DFT results

Crystal; Symmetry; System; Method; Remark; Result
Pca2_1 Hf₀.₅Zr₀.₅O₂ (101) slab in vacuum (8 cation layers); -; polar c axis, alternate Hf and Zr layers, under +1.5% biaxial strain, OH⁻/H⁺ capping, 1 of each per 38 Å² cell, OH⁻ on the positive face and H⁺ on the negative face; one-shot HSE06 on r2SCAN+rVV10 orbitals and geometries; "not checked against measurements; sensitive to the arrangement of H; the k-mesh can miss a band edge"; "bulk-referenced electron affinity (positive polarization face) 2.51 eV; electron affinity (EA) based on the bulk conduction band edge, on the face with negative polarisation charge 0.98 eV"
an O vacancy near the interface of SiO2 on relaxed Si0.25Ge0.75(001); -; 0.1 Å into the Si0.25Ge0.75 from interface 1, total charge 0, reaction: Si-Si + HF → Si-F + H-Si; r2SCAN+rVV10; "one path at one site in one model; an end point may not be fully relaxed; the path dips below its start; not checked against measurements"; ΔE‡ (forward) 1.73 eV
gas-phase formation of WO(OH)₃F and HF from WO(OH)₂F₂ and H₂O by protonolysis; -; -; transition-state theory with Eckart tunneling on r2SCAN-D4//ωB97X-D3(BJ); the same calculation in ωB97M-V missed its lab check on rates; "base-10 logarithm of the limiting high-pressure rate constant k∞ in cm³ molecule⁻¹ s⁻¹ at 100 °C -14.5; base-10 logarithm of the limiting high-pressure rate constant k∞ in cm³ molecule⁻¹ s⁻¹ at 200 °C -14.0; base-10 logarithm of the limiting high-pressure rate constant k∞ in cm³ molecule⁻¹ s⁻¹ at 300 °C -14.0; base-10 logarithm of the limiting high-pressure rate constant k∞ in cm³ molecule⁻¹ s⁻¹ at 400 °C -13.9"
BaTiO₃–BaZrO₃ perovskite superlattice with (001) orientation; -; 3 and 1 cation planes in turn, stress-free, space group Pmc21; DFT-PBEsol; not checked against measurements; "lowest Γ-point optical phonon frequency (40-atom cell, no LO-TO splitting) 71 cm-1; Gamma-point frequency of the top optical branch (40-atom cell, nonanalytic term omitted) 823 cm-1"
amorphous Ga2O3; -; "O atom (bonded to 3 Ga; 3.44 Å from the defect) at interstitial H (charge -1; as a hydroxyl; nearest metals Ga at 2.4 Å, Ga at 2.4 Å, Ga at 2.9 Å, Ga at 3.3 Å and Ga at 3.4 Å)"; LAK on r2SCAN geometries; "such values missed their lab check; a learned potential made the glass; metals trap two of the electrons; includes a lasting rearrangement of the glass"; NQCC C_Q for ¹⁷O 5.25 MHz
bare Rh(111); -; band of the umbrella of CH3 bonded to C (2 modes per cell) at the reacting site after the step ZnEt2 → ZnEt* + Et*, 1.0 nm² cell; rev-vdW-DF2; "not checked against measurements; the product may have lower forms"; surface-normal component of the infrared intensity per cell 3.1 km/mol
the third transition state in the aqueous cleavage of the Y-O bond of YCl2(H2O)-OY(OH)2(H2O) (a cluster model of Y2O3) by H2O2 (keeping its O-O bond); -; "3 further explicit waters, etchant at 1 mol/L, a path on which the metal first binds the new group; at this point: Y-O breaks and H transfer"; B3LYP-D4/C-PCM; -; "Y–O distance to the leaving group 2.645 Å; imag. freq. (abs. value) 696 cm-1"
W(110) with 14.2 nm⁻² of O added to the clean surface; -; one impact of a neutral 15 eV Ar atom, 0° incidence, line of flight 1.43 Å from an O atom sitting 1.2 Å above the top and 1.75 Å from another O atom sitting 1.2 Å above the top, T_slab = 0 K, depths below the topmost host atom (negative above); r2SCAN molecular dynamics; one trajectory, not a mean; potential energy gain after 278.5 fs 4.67 eV
SiO₂ on fully strained Si₀.₇₅Ge₀.₂₅(001) (a∥ = a_Si); -; Si dangling bond (backed by two Si and one Ge, a centre of the Pb family) with added H near the interface, at a depth of 0.9 Å in the Si₀.₇₅Ge₀.₂₅ from interface 1; DFT-HSE06; "one site in one model; a lower structure may be missing; this method missed its lab check"; final-minus-initial energy of the passivation reaction, exchanging atoms with molecular H₂, at EF = Ev + Eg/2 of Si₀.₇₅Ge₀.₂₅ -1.17 eV
gas-phase silylation reaction SnCl₄ + Si₂Cl₆ → Sn(SiCl₃)Cl₃ + SiCl₄; -; -; r2SCAN-D4//ωB97X-D3(BJ); not checked against measurements; enthalpic barrier at 298 K from infinitely separated reactants along the singlet reaction path 251.7 kJ mol⁻¹
InGaZnO4; P2/m; Li on Zn's site next to Zn on Ga's site, Ga and Zn ordered in rows, charge +1, spin 3/2, about C1 symmetry; r2SCAN on HSE06 geometries; -; "net unpaired spin on all gallium atoms combined -0.04 electrons; net unpaired spin on all indium atoms combined -0.01 electrons; net unpaired spin on all lithium atoms combined -0.01 electrons; net unpaired spin on all oxygen atoms combined 2.92 electrons; net unpaired spin on all zinc atoms combined 0.14 electrons"
MgF₂(110) surface; -; reaction Mg* + 2 F* + NH3(g) → Mg vacancy + MgF(NH2)(g) + HF(g) at a top Mg atom (originally bonded to 5 F), cell area 1.58 nm²; ωB97M-V//r2SCAN+rVV10; r2SCAN+rVV10 missed its lab check on which materials etch; overall reaction energy per atom removed 7.22 eV
HfO₂ (hafnium oxide); Pca2₁; Y–Y defect pair (Y_Hf–Y_Hf), charge -1, spin 1/2, about C1 symmetry, nucleus: Y with 8 O at 2.15 to 3.02 Å, part of the defect, 2.38 Å from the atom with the most spin; DD-PBE0 on HSE06 geometries; "this charge is never the stable one; the electron may be partly the host's own"; N↑ − N↓ in the atom's Voronoi cell -0.002 electrons
dissociation of adsorbed Si₃H₈ into adsorbed SiH₃SiHSiH₃ and H on the Br-covered, Si-terminated TaSi₂(101̄2) surface (7.9 Br nm⁻²); -; A = 1.53 nm²; optB88-vdW//rev-vdW-DF2; "not checked against measurements; the surface itself rearranges; an adsorbed state may be short-lived; it may split as it lands; the layer has a lower arrangement that the search missed; may include a further rebuilding of the surface"; reaction energy with each species adsorbed separately 0.69 eV
amorphous oxide of Ga and Zn in the atomic ratio 5:1; -; Ga atom (bonded to 4 O at 1.81 to 1.92 Å), defect-free, melt-quenched sample 5; DFT-r2SCAN; "such values missed their lab check; a learned potential made the glass"; "nuclear quadrupole coupling constant C_Q of ⁷¹Ga 17.5 MHz; electric field gradient asymmetry parameter 0.38"
fluorine-on-oxygen substitutional defect in amorphous indium-gallium-zinc oxide (In:Ga:Zn molar ratio of 3:1:1); -; site-averaged; DD-PBE0 + transition-state theory with r2SCAN prefactors; "a learned potential made the glass; not checked against measurements; a lower hop is often missed; one hop doesn't show how mobile it is"; "log₁₀(k/s⁻¹) for the lowest-barrier F hop to another site, q = +1, 100 °C -6.6; log₁₀(k/s⁻¹) for the lowest-barrier F hop to another site, q = +1, 250 °C -1.0; log₁₀(k/s⁻¹) for the lowest-barrier F hop to another site, q = +1, 400 °C 2.1"
polar orthorhombic (Pca21) HfO₂ with S on 1.56% of the anion sites; -; no applied stress or strain, modeled with a Hf₃₂O₆₃S cell; r2SCAN+rVV10; -; "density 10.497 g cm⁻³; effective polar optical phonon frequency 306 cm-1"
amorphous oxide of In and Zn in the atomic ratio 5:1; -; "O atom (bonded to 3 In and 1 Zn; 3.81 Å from the defect) at an O vacancy holding two H (charge +2; as one H on metal and a hydroxyl; the missing O was bonded to 2 In and 1 Zn; nearest metals Zn at 1.8 Å, In at 2.2 Å, In at 2.5 Å, In at 3.4 Å and In at 3.4 Å)"; LAK on r2SCAN geometries; "such values missed their lab check; a learned potential made the glass"; NQCC C_Q for ¹⁷O 2.97 MHz
theta-TaN; P-6m2; Pd migration by the vacancy mechanism, path: the lowest for long-range travel within one plane, on Ta's site, paired with a vacancy of Ta; RPBE; not checked against measurements; activation barrier for hopping 2.57 eV
rutile tin dioxide; P4₂/mnm; interstitial S (Sᵢ), at the lowest point of the migration energy curve; DFT-r2SCAN; "a rival form or path lies close; not checked against measurements"; "lowest principal elastic dipole moment at charge +2 and EF = Ev (positive sign: defect expands the lattice) 17.1 eV; intermediate principal value of the elastic dipole tensor (positive = expansive) for charge state +2, Fermi level at the VBM 21.6 eV; largest principal elastic dipole component, q = +2, Fermi level referenced to and set at the VBM (positive sign for lattice dilation) 28.5 eV"
gas-phase formation of Rh(NH₂)₃F₃ and HF from Rh(NH₂)₂F₄ and NH₃ by protonolysis; -; -; ωB97X-D3(BJ); -; "TS entropy relative to separated reactants at 298 K and 1 bar, quartet path -122.7 J/(mol K); zero-point part of the activation enthalpy, quartet route, from infinitely separated reactants 0.6 kJ mol⁻¹"
hydroxylated hexagonal La₂O₃(0001) (10.0 OH/nm²); -; "O atom (in C4H13N2OZr; bonded to H and Zr; accepting an H bond from O) of the adsorbed product of the step O-Zr(NMe2)3* + H2O → O-Zr(NMe2)2(OH)* + HNMe2 (earlier: Zr(NMe2)4 binds at O-H and loses NMe2 as HNMe2), surface concentration Γ = 0.83 nm⁻²"; r2SCAN+rVV10; "one of several forms of this termination; the surface is metastable, as it has a lower form; the product may have lower forms"; "interatomic distance between bonded O and H atoms 0.96 Å; interatomic distance between bonded O and Zr atoms 2.11 Å; H-to-acceptor distance in the hydrogen bond received from oxygen 1.97 Å; height relative to the topmost heavy atom of the surface before adsorption 2.2 Å"
third transition state in the aqueous cleavage of the Ge-N bond of GeF3-NHGe(OH)3 (a cluster model of the oxidised surface of a nitride of Ge) by acid hydrolysis with H3O⁺; -; "3 further explicit waters, etchant at 1 mol/L, associative path; at this point: H transfer"; B3LYP-D4/C-PCM; -; "Ge–N distance to the leaving group 1.948 Å; imag. freq. (abs. value) 326 cm-1"
bare, unpassivated (1̄11) surface of the monoclinic polymorph of ZrO₂; -; "surface Zr atom (bonded to 6 O, and to F of the adsorbate; 1.2 Å below the adsorbate-free surface's top heavy atom) beside intact adsorbed CF4, surface concentration Γ = 0.75 nm⁻²"; HSE06 ΔSCF on r2SCAN+rVV10 geometries; "its lab check passed, but had no case like this; less sure for a transition metal in a compound"; Zr 3d5/2 core-level shift with respect to the substrate line 0.22 eV